ωB97X-D3(BJ) gives the transition state of the gas-phase ligand exchange Ru(EtCp)2 + AlCl3 → Ru(EtCp)Cl + Al(EtCp)Cl2 (singlet path, step 1 of 2) an imaginary frequency ν‡ (absolute value) of 138 cm⁻¹ and a Hirshfeld fragment charge (first reactant) of 0.37 e.
ωB97X-D3(BJ) predicts that the transition state of the gas-phase reaction RuCp2 + SiCl(OSiH3)3 → RuCpCl + Si(OSiH3)3(cyclo[CHCHCHCHCH]) (singlet path; second reactant: a molecular model of a chloride; surface modeled: silica) has an imaginary frequency ν‡ (absolute value) of 108 cm⁻¹ and a Hirshfeld fragment charge (first reactant) of 0.53 e.
ωB97X-D3(BJ) gives the transition state of the gas-phase ligand exchange Ir(EtCp)(chd) + Al(CH3)3 → Ir(CH3)(chd) + Al(EtCp)(CH3)2 (singlet path, step 1 of 2; chd: 1,3-cyclohexadiene) an imaginary frequency ν‡ (absolute value) of 140 cm⁻¹, an internuclear distance R(Ir–Al) of the additional bond between the two reactant fragments of 2.91 Å, an order of the additional iridium-aluminum bond between the two reacting species from Mayer analysis of 0.14 and a Hirshfeld fragment charge (first reactant) of 0.25 e.
ωB97X-D3(BJ) gives the transition state of the gas-phase silylation Ir(C2H4)2Cp + SiH4 → Ir(C2H4)2(SiH3) + CpH (spin multiplicity 1, reaction step 1/2) an imaginary frequency ν‡ (absolute value) of 180 cm⁻¹ and a Hirshfeld fragment charge (first reactant) of 0.02 e.
ωB97X-D3(BJ) predicts that the transition state of the gas-phase silylation Pt(CH3)2(cod) + Si2H6 → Pt(SiH3)(CH3)(cod) + SiH3CH3 (singlet path, step 2 of 2; cod: 1,5-cyclooctadiene) has an imaginary frequency ν‡ (absolute value) of 227 cm⁻¹, an internuclear distance R(Pt–Si) of the additional bond between the two reactant fragments of 2.38 Å, an order of the additional platinum-silicon bond between the two reacting species from Mayer analysis of 0.67, an internuclear distance R(C–Si) of the additional bond between the two reactant fragments of 2.71 Å, an order of the additional carbon-silicon bond between the two reacting species from Mayer analysis of 0.18 and a Hirshfeld fragment charge (first reactant) of 0.24 e.
ωB97X-D3(BJ) gives the RuF₅ + H → RuF₄ + HF abstraction transition state in the gas phase (quintet path) an imaginary frequency ν‡ (absolute value) of 349 cm⁻¹, an internuclear distance R(Ru–H) of the additional bond between the two reactant fragments of 1.86 Å, an order of the additional ruthenium-hydrogen bond between the two reacting species from Mayer analysis of 0.45, a Hirshfeld fragment charge (first reactant) of -0.15 e and a fragment spin population of reactant 1 of 3.52.
ωB97X-D3(BJ) predicts that the TS of the oxidative addition PtCl₂(CO)₂(g) + CH₃OH(g) → PtH(CH₃O)Cl₂(CO)₂(g) (on the S = 0 spin surface) has an imaginary frequency ν‡ (absolute value) of 1349 cm⁻¹ and a Hirshfeld fragment charge (first reactant) of 0.06 e.
ωB97X-D3(BJ) predicts that the transition state of the gas-phase ligand exchange Rh(C2H4)2Cp + AlCl3 → Rh(C2H4)2Cl + AlCpCl2 (spin multiplicity 1, reaction step 1/2) has an imaginary frequency ν‡ (absolute value) of 42 cm⁻¹ and a Hirshfeld fragment charge (first reactant) of 0.33 e.
ωB97X-D3(BJ) gives the transition state of the gas-phase ligand exchange Si(CH3)4 + AlH3 → SiH(CH3)3 + AlH2(CH3) (singlet path) an imaginary frequency ν‡ (absolute value) of 283 cm⁻¹, an internuclear distance R(Si–Al) of the additional bond between the two reactant fragments of 2.68 Å, an order of the additional silicon-aluminum bond between the two reacting species from Mayer analysis of 0.29 and a Hirshfeld fragment charge (first reactant) of 0.11 e.
ωB97X-D3(BJ) gives the TS of the oxidative addition CuCl(g) + H₂O(g) → CuH(OH)Cl(g) (S = 1 pathway) an imaginary frequency ν‡ (absolute value) of 1242 cm⁻¹, a Hirshfeld fragment charge (first reactant) of 0.17 e and a fragment spin population of reactant 1 of 1.21.
ωB97X-D3(BJ) predicts that the transition state for the gas-phase silylation reaction TaBr₅ + SiH₄ → Ta(SiH₃)Br₄ + HBr (on the S = 0 spin surface) has an imaginary frequency ν‡ (absolute value) of 417 cm⁻¹ and a Hirshfeld fragment charge (first reactant) of 0.04 e.
ωB97X-D3(BJ) gives the Si(CH₃)₄ + SiH₂Cl₂ → SiCl(CH₃)₃ + SiH₂ClCH₃ TS (ligand exchange, gas phase) (on the S = 0 spin surface) an imaginary frequency ν‡ (absolute value) of 180 cm⁻¹, a Si-Si bond length for the extra bond linking the two reactants of 2.96 Å, a Mayer bond order of the additional Si–Si bond between the two reactants of 0.13 and a Hirshfeld fragment charge (first reactant) of 0.33 e.
ωB97X-D3(BJ) predicts that the transition state for the gas-phase silylation reaction TaF₅ + SiH₄ → Ta(SiH₃)F₄ + HF (on the S = 0 spin surface) has an imaginary frequency ν‡ (absolute value) of 200 cm⁻¹ and a Hirshfeld fragment charge (first reactant) of -0.12 e.
ωB97X-D3(BJ) predicts that the transition state for the gas-phase silylation reaction NbI₅ + SiH₄ → Nb(SiH₃)I₄ + HI (on the S = 0 spin surface) has an imaginary frequency ν‡ (absolute value) of 51 cm⁻¹ and a Hirshfeld fragment charge (first reactant) of 0.10 e.
ωB97X-D3(BJ) gives the transition state of the gas-phase reaction MoOCl4 + Si(OH)(CH3)(OSiH3)2 → MoO(OSi(CH3)(OSiH3)2)Cl3 + HCl (singlet path; second reactant: a molecular model of a silanol beside a methyl; surface modeled: a low-k organosilicate) an imaginary frequency ν‡ (absolute value) of 880 cm⁻¹ and a Hirshfeld fragment charge (first reactant) of 0.04 e.
ωB97X-D3(BJ) predicts that the transition state for the gas-phase silylation reaction Ga(C₂H₅)₃ + Si₂H₆ → Ga(C₂H₅)₂(SiH₃) + SiH₃CH₂CH₃ (on the S = 0 spin surface) has an imaginary frequency ν‡ (absolute value) of 235 cm⁻¹, an internuclear distance R(Ga–Si) of the additional bond between the two reactant fragments of 2.46 Å, an order of the additional gallium-silicon bond between the two reacting species from Mayer analysis of 0.40 and a Hirshfeld fragment charge (first reactant) of 0.03 e.